First-principles data

[ωB97M(2) with measured sublimation enthalpies and rev-vdW-DF2's formation energy of the solid] reaction Cu(P(CH3)3)(acac)(g) + 7 AlH(CH3)2(g) → CuAl2(s) + Al(acac)(CH3)2(g) + 4 Al(CH3)3(g) + P(CH3)3(g) + 7/2 H2(g), acac: acetylacetonate (remark: the same calculation in ωB97M-V missed its lab check): reaction enthalpy at 298 K = -5.40 eV
[r²SCAN+rVV10] P(001) slab [Cmce, orthorhombic], black-phosphorus-type structure, axes a < c < b, 17.9 Å slab, relaxed in the 1×1 cell, cut between atomic planes 0.76 Å apart, for the P atom 1.34 Å below the outermost atom: outward displacement from the bulk site = -0.17 Å, lateral displacement from the bulk site = 0.43 Å, Bader charge = -0.10 e, shortest P-P distance = 2.136 Å
[PBEsol ΔSCF on r²SCAN+rVV10 geometries] fluorinated wurtzite ZnO(10-10), with 11.9 F per nm², O atom (bonded to Ru; one of 3 alike) of intact adsorbed RuO4, coverage 0.75 per nm² (remark: not checked against measurements; the surface is metastable, as it has a lower form; less sure, as electrons probably drifted into a level that the hole pulls down): core-level O 1s binding-energy shift (relative to O bonded to Ru in gaseous RuO4) = -1.41 eV
[HSE06 on r²SCAN geometries] In-Ga-O in the amorphous phase (In:Ga at. ratio 2:1), O atom (bonded to 4 In at 2.20 to 2.23 Å), melt-quench model no. 6, without defects (remark: such values missed their lab check; a learned potential made the glass; the sign means little, as η is near 1): quadrupole coupling C_Q of ¹⁷O = 3.43 MHz
[r²SCAN + harmonic transition-state theory] O-vacancy defect near the interface between Al2O3 and Al0.25Ga0.75N(0001), 2.7 Å into the amorphous Al2O3 from interface 1, the Ga face, (0001), of Al0.25Ga0.75N against Al2O3, total charge +2, reaction: H in the O vacancy + H on a nearby anion → the vacancy + H2 (remark: one path at one site in one model; the products have a lower arrangement; only H's modes are counted, with one too many at the saddle; no tunnelling; not checked against measurements): kinetic isotope effect on the reverse rate, hydrogen over deuterium (at 125 °C) = 1.2, kinetic isotope effect on the reverse rate, hydrogen over deuterium (at 400 °C) = 1.1
[LAK on r²SCAN geometries] amorphous mixed oxide of indium, gallium and zinc in the atomic proportions 1:3:2, O atom (bonded to 1 In, 1 Ga and 2 Zn; 2.93 Å from the defect) at an O vacancy with one H 2.1 Å away (charge -1; as H on metal; the missing O was bonded to 1 In, 1 Ga and 1 Zn; the metals nearest to the vacant site are Zn at 1.5 Å, Ga at 1.6 Å, In at 2.4 Å, Ga at 3.1 Å and Zn at 3.3 Å) (remark: such values missed their lab check; a learned potential made the glass; the structure isn't a minimum in HSE06; metals trap two of the electrons, and in HSE06 such forms are almost never as stable as charge +1): quadrupole coupling C_Q of ¹⁷O = -2.19 MHz
[PBEsol ΔSCF on r²SCAN+rVV10 geometries] Si(111), with one OH on each top Si atom, In atom (in C2H6In; bonded to 2 C, and to O of the surface) of reacted InMe3 (split into C2H7InO (with OH from the slab, with no bond to the surface) and CH3 (on Si)), coverage 0.87 per nm² (remark: its lab check passed, but had no case like this; an idealized termination; its calibration, in a metal, may not carry over; other products may be lower; less sure, as electrons probably drifted into a level that the hole pulls down): core-level In 3d5/2 binding energy (from the vacuum level of the adsorbate-free surface, calibrated to one measured line) = 450.11 eV
[ωB97M-V/SMD//B3LYP-D4 with 12 explicit outer waters] aqueous complexation of the [Mn(C2H4NO2)(H2O)4]⁺ cation by the C2H4NO2⁻ anion to produce [Mn(C2H4NO2)2(H2O)2] + 2 H2O, ligand, in any protonation state: glycinate (remark: this method missed its lab check; the method's mean absolute error on like measurements is 2.5 log units): log10 of the binding constant at 25 °C = 2.6, standard Gibbs energy of reaction at 25 °C = -14.9 kJ/mol
[HSE06 hybrid DFT] interstitial H in amorphous In-Si-Zn oxide (In:Si:Zn = 3:1:2), 145-atom sample no. 6, Fermi level at the conduction band minimum, against ½H2 (remark: a learned potential made the glass; not checked against measurements; includes a lasting rearrangement of the glass): formation energy at the most stable site (charge -1, as a hydroxyl beside two trapped electrons) = -0.25 eV
[DFT (PBEsol)] pristine Mo(110), band of the symmetric C-H stretch of CH2 bonded to C and three Mo (one mode per cell) at the reacting site before the step Et* + H* → C2H6 (earlier: C2H6 dissociates at a bond to H), simulation cell of 1.1 nm²: mean length of the stretching bonds = 1.145 Å
[HSE06 on r²SCAN geometries] VN [P-6m2, hexagonal], Mo(i) migration (remark: not checked against measurements; a lower path may be missing; a hybrid on so coarse a k-mesh is unreliable in a metal): migration barrier (within the (001) plane) = 2.76 eV
[HSE06 (partly with r²SCAN force constants) + T-matrix] alpha-Al2O3 [R-3c], C on Al's site, neutral, 1 unpaired electron, C relaxed off the site (remark: not checked against measurements; leaves out scattering by the defect's spin or reorientation): lowest resonant phonon-scattering frequency (sharp or broad, from the scattering phase shifts) = 8.6 THz
[HSE06 hybrid DFT] ordered Hf0.5Zr0.5O2 [Pc, monoclinic], Al(Zr)-Al(Zr) pair, polar orthorhombic phase, Hf and Zr in alternate (001) planes, charge -1, spin 1/2, about C1 symmetry, nucleus: Al with 5 O at 1.86 to 2.20 Å, part of the defect, 2.74 Å from the atom with the most spin (remark: this charge is never the stable one): quadrupole coupling eQVzz/h of ²⁷Al = 6.81 MHz, field-gradient asymmetry η = 0.33, net spin on the atom (in its Voronoi cell) = -0.002 electrons, net s spin on the atom (in its PAW sphere) = -0.001 electrons, net p spin on the atom (in its PAW sphere) = -0.001 electrons
[r²SCAN+rVV10] HF-covered rutile SnO2(110) (2.3 HF/nm², initially bare), cell area 1.29 nm² (remark: sensitive to the slab's thickness): mean Bader charge (added F bonded to 1 Sn) = -0.75 e, mean F-Sn bond length (added F bonded to 1 Sn) = 1.957 Å
[r2SCAN meta-GGA] Cl_O in amorphous Ga-Zn oxide (Ga:Zn = 1:1), relative to half a molecule each of Cl2 and O2, electron chemical potential at the CBM, O site with original nearest neighbours Ga at 1.86, 1.87 Å and Zn at 1.93 Å (remark: a learned potential made the glass; not checked against measurements; one site in one model; in a larger cell the conduction band may take its electrons; the ion has left its site, so it's more like an interstitial near a neutral vacancy): formation energy (charge -1) = 2.60 eV
[HSE06 hybrid DFT] HfO2 [Pca21, orthorhombic], F(O)-Zr(Hf) pair, charge 0, spin 1/2, on the O site with 3 Hf at a mean 2.10 Å, about C1 symmetry, nucleus: Zr with 6 O at 2.10 to 2.38 Å and 1 F at 2.21 Å, part of the defect and with the most spin (remark: hardly checked against measurements for such a metal; the electron may be partly the host's own; the orbital term is left out, and may be large; the isotropic part lacks core polarization): axial ⁹¹Zr hyperfine coupling b (A∥ = a + 2b) = -14.7 MHz
[HSE06 on r²SCAN geometries] single interstitial Co atom in a-Hf2Si2O5N2, most stable site in each amorphous cell, cell-averaged (remark: not checked against measurements; a learned potential made the glass; charge or spin leaves the guest in some cells): transition level above valence band (+3/+2) = 0.27 eV
[HSE06 on r²SCAN geometries] In-Zn-O in the amorphous phase (In:Zn at. ratio 1:5), O atom (bonded to 1 In and 3 Zn at 1.99 to 2.08 Å), melt-quench model no. 3, without defects (remark: such values missed their lab check; a learned potential made the glass): quadrupole coupling C_Q of ¹⁷O = -2.67 MHz
[LAK with a full core hole on r²SCAN geometries] amorphous mixed oxide of indium, gallium and zinc in the atomic proportions 3:2:1, O atom (neighbours Ga at 1.84 Å (which has 4 O), In at 2.11 Å (6 O), In at 2.14 Å (5 O); 2.73 Å from the defect) at an O vacancy (charge 0; the missing O was bonded to 1 In and 2 Ga; nearest metals In at 1.7 Å, Ga at 1.8 Å, Ga at 2.6 Å, Ga at 3.1 Å and In at 3.8 Å), broadening of 1 eV, energy axis shifted so the ZnO peak matches experiment (remark: such values missed their lab check; a learned potential made the glass): onset of the O K-edge absorption (where the cross-section reaches 0.25 Mb) = 531.69 eV, centroid of the O K-edge absorption (over 528 to 548 eV) = 538.43 eV, peak energy of the O K-edge absorption (1st of 5 peaks) = 533.4 eV, peak energy of the O K-edge absorption (2nd of 5 peaks) = 535.5 eV, peak energy of the O K-edge absorption (3rd of 5 peaks) = 540.9 eV, peak energy of the O K-edge absorption (4th of 5 peaks) = 543.1 eV
[optB88-vdW on rev-vdW-DF2 geometries] bare GaN(10-10), ordered monolayer of the thiol C11H25NS (R-SH → RS* + H*, R = 11-aminoundecyl, H* on a surface anion) (remark: not checked against measurements; a small difference, which magnifies errors): reaction energy per added molecule (on going from 2.43 to 3.04 per nm², negative if favourable) = -4.5 eV, reaction energy per added molecule (on going from 3.04 to 4.06 per nm², negative if favourable) = -4.3 eV
[LAK on r²SCAN geometries] In-Zn-O in the amorphous phase (In:Zn at. ratio 1:3), Zn atom (bonded to 4 O; 2.85 Å from the defect) at an O vacancy holding one H (charge +1; as H on metal; the missing O was bonded to 1 In and 3 Zn; nearest metals Zn at 1.8 Å, In at 2.1 Å, Zn at 2.5 Å, Zn at 2.6 Å and Zn at 2.9 Å) (remark: such values missed their lab check; a learned potential made the glass): quadrupole coupling C_Q of ⁶⁷Zn = 31.3 MHz
[harmonic transition-state theory on rev-vdW-DF2] the reaction RuCl2(CO)3* + B* → RuCl(CO)3* + BCl* on Ru(0001) precovered with 23.9 B per nm², 1.59 nm² cell (remark: this method missed its lab check on clean surfaces' barriers; an adsorbed state may be short-lived; the barrier may be too high, as the path starts above the reactants' lowest state; the surface itself rearranges; the layer rearranges into a higher form than its reference, and a lower one may exist; the search may have missed a lower arrangement of the layer; may be too fast, as any rise to the separated fragments isn't counted): log10 of the forward rate constant in s⁻¹ (200 °C, per site at unit coverages) = -9.1, log10 of the forward rate constant in s⁻¹ (300 °C, per site at unit coverages) = -5.2, log10 of the forward rate constant in s⁻¹ (400 °C, per site at unit coverages) = -2.5
[DFT-LDA] polar orthorhombic (space group No. 29) Hf0.5Zr0.5O2 with Sr on 3.12% of cation sites, compensating V_O on 1.56% and uncompensated V_O on 3.12% of O sites, 0 GPa, Zr16Hf15SrO61 quasirandom supercell, single configuration, single domain, 1-axis on the long axis, 3-axis on the polarization vector as defined from cubic fluorite (remark: not checked against measurements): piezoelectric constant e33 = -1.50 C/m², piezoelectric constant e31 = -0.76 C/m², piezoelectric constant e32 = -1.30 C/m², piezoelectric constant e15 = 0.03 C/m², piezoelectric constant e24 = 0.78 C/m²
[RPBE on r²SCAN+rVV10 geometries] tetragonal (P4mm) BaTiO3(001) sandwiched between short-circuited Pt(001) electrodes, 17 cation planes (BaO termination), fcc Pt in-plane strained to match the film, abrupt single-domain, top-side terminal cations entirely replaced by Sr, P down with the top interface on its tail side (remark: not checked against measurements): shift of the top interface's electron barrier from the stoichiometric interface's = 0.27 eV
[PBEsol on rescaled r²SCAN geometries] LiTaO3 [R3c, rhombohedral], (01-12) cleavage, LiNbO3 structure, interlayer spacing of 1.03 Å at the cleavage plane before separation, one face Li-terminated and the other O-terminated (remark: not checked against measurements): peak traction (in rigid separation, estimated at r2SCAN's peak opening) = 24.1 GPa
[ωB97X-D3(BJ)] transition state of the gas-phase oxidative addition Mo(EtCp)2 + CH3CH2I → Mo(C2H5)(EtCp)2I, singlet reaction channel: C-I distance (breaking bond) = 2.44 Å, C-I Mayer bond order (breaking bond) = 0.75, Mo-C distance (forming bond) = 2.29 Å, Mo-C Mayer bond order (forming bond) = 0.64, Mo-I distance (forming bond) = 4.16 Å, Mo-I Mayer bond order (forming bond) = 0.16
[DFT-LDA] a bilayer of SnSSe (Se-Sn-S from the bottom) on GaSe in AbbA BaC stacking, sites lettered from the bottom, anions in capitals, strained to a common lattice (remark: not checked against measurements): interlayer spacing between the facing atomic planes = 3.021 Å, electrostatic potential step (vacuum above minus below) = -395.8 mV, interlayer shear mode of rigid layers = 15.7 cm-1, interlayer breathing mode of rigid layers = 28.7 cm-1
[HSE06 hybrid DFT] 4H-SiC, Ga(Si)-C(i) pair, 4H polytype, charge 0, spin 1/2, on the quasi-cubic site of Si, about Cs symmetry, nucleus: Si with 4 C at 1.79 to 1.86 Å, 1.79 Å from the atom with the most spin, mean of 2 alike: net spin on the atom (in its Voronoi cell) = 0.052 electrons, net s spin on the atom (in its PAW sphere) = 0.009 electrons, net p spin on the atom (in its PAW sphere) = 0.031 electrons, net d spin on the atom (in its PAW sphere) = 0.005 electrons
[PBEsol (partly with r²SCAN force constants) + T-matrix and Boltzmann transport] Ge, I(Ge), N_defect = 1e20 cm^-3, charge state +1, free-carrier scattering omitted (remark: the same calculation in r2SCAN missed its lab check on dopants that give free carriers; rough, as its electronic state depends on the k-points; the host's gap nearly or wholly closes in this functional; the force constants are rough): lattice thermal conductivity at 300 K (with only the defect's mass change) = 43.2 W/(m K), lattice thermal conductivity at 300 K (with only the defect's force-constant change) = 24.2 W/(m K)
[r²SCAN on r²SCAN+rVV10 geometries] SiN:H (Si-rich, amorphous, H content 13 at.%, model Si52N56H16), reaction Si-N + HCl → Si-Cl + H-N of one molecule with one Si-N bond, lowest obtained in a survey of bonds of the same type (remark: the same calculation in r2SCAN+rVV10 missed its lab check on reaction energies; the glass is a bond-switching model): reaction energy (from the free gas and the empty glass, negative if favourable) = -0.65 eV
[r2SCAN meta-GGA] amorphous In-Ga-Zn oxide (In:Ga:Zn = 1:4:1), O atom (bonded to 1 In, 1 Ga and 2 Zn; 2.58 Å from the defect) at interstitial H (charge -1; as H on metal; nearest metals Ga at 1.7 Å, Zn at 1.9 Å, Zn at 2.6 Å, Ga at 3.1 Å and Ga at 3.3 Å) (remark: not checked against measurements; a learned potential made the glass; usually not the lowest form at this charge; without the cell's charged background, about 0.2 eV higher per unit of positive charge; with the core hole its sign may differ): initial-state O 1s binding-energy shift (relative to its element's mean in the defect-free film) = -0.21 eV, initial-state O 1s binding-energy shift (relative to the same atom without the defect) = -0.04 eV
[r²SCAN+rVV10//rev-vdW-DF2] Sc(N(CH3)2)2 adsorbed on Sc/Si-terminated ScSi(010) (axes c < a < b) (remark: the same calculation in rev-vdW-DF2 missed its lab check): formation energy (against Sc(s), CH4(g), NH3(g) and H2(g)) = 1.30 eV